First-principles data

Ba2ZnZrS5 (space group Cmc21); r²SCAN+rVV10 shifted to the HSE06 gap; refractive index at 589 nm (along a) 2.74; refractive index at 589 nm (along b) 2.67; refractive index at 589 nm (along c) 2.51
Ba₇Bi₄O (space group C2/m); r²SCAN+rVV10; hole mass (normal to the bc plane) 1.5 m_e; hole mass (along b) 1.7 m_e; hole mass (along c) 3.5 m_e
Fe₂GaPt (space group F4̄3m); r²SCAN; states at Fermi level with spin-orbit coupling 0.48 per eV per atom
Si₂Y₃Zn₄ (space group C2/m); r²SCAN; bulk modulus 84 GPa